KSr₂Y₂Ge₂O₁₂As [Ibca, No. 73] by HSE06 => net magnetic moment 0.00 μB per atom
CrNa₂O₄ [Fddd, No. 70] by r2SCAN => net magnetic moment 0.00 μB per atom